Simulation summary

Rb₂KP in P6₃/mmc
functional: LAK
calculated bandgap: 0.47 eV

TlHgSeS in C2
functional: r2SCAN+rVV10
calculated bandgap: 1.23 eV